Computed values

Compound & Symmetry & Theory & Result & experiment \\
\hline
CrMoO$_4$ & No. 7 & r2SCAN+U & D$_{calc}$ 5.58 g/cm^3; signed distance to the hull of all other phases (positive above) 40 meV per atom & - \\
HfHg$_2$I$_6$ & No. 148 & PBE & D$_{calc}$ 4.83 g/cm^3; signed distance to the hull of all other phases (positive above) 21 meV per atom; crystal binding energy relative to isolated atoms 2.23 eV/atom & - \\
Ba(OH)$_2$·H$_2$O & No. 26 & r2SCAN+rVV10 & D$_{calc}$ 3.96 g/cm^3; signed distance to the hull of all other phases (positive above) 2 meV per atom; crystal binding energy relative to isolated atoms 4.17 eV/atom & Ba(OH)2(H2O) (phase not stated): density = 3.743 g/cm³ (298 K) \\
Ag$_4$In$_3$Sm & No. 229 & r²SCAN & D$_{calc}$ 8.84 g/cm^3; signed distance to the hull of all other phases (positive above) 186 meV per atom; D(E$_F$) 0.36 per eV per atom & - \\